First-principles data

compound	system	theory	remark	result
GaAs	Ga_{As}-Be_{Ga}, charge +1, atom: Be with 3 As at 2.21 to 2.22 Å and 1 Ga at 2.79 Å, part of the defect	r²SCAN ΔSCF	such values missed their lab check, which had only other elements; the ground state's spin is unsure; one k-point can split like atoms by about 0.3 eV; functionals differ on Be's initial-state shifts	initial-state component of the Be 1s XPS chemical shift, referenced to beryllium substituting for gallium in the -1 charge state 0.68 eV; final-state relaxation contribution to the Be 1s BE shift (reference: Be on the Ga sublattice at charge -1) -0.03 eV
4H-SiC	P_{Si}-Be_{Si}, 4H polytype, charge -1, on the Si site with 4 C at 1.88 to 1.89 Å and the Si site with 4 C at 1.89 to 1.90 Å, atom: Be with 4 C at 1.87 to 1.97 Å, part of the defect	r²SCAN ΔSCF	such values missed their lab check, which had only other elements; functionals differ on Be's initial-state shifts	initial-state component of the Be 1s XPS chemical shift, referenced to beryllium substituting for silicon in the -2 charge state 0.47 eV; final-state relaxation contribution to the Be 1s BE shift (reference: Be on the Si sublattice at charge -2) 0.02 eV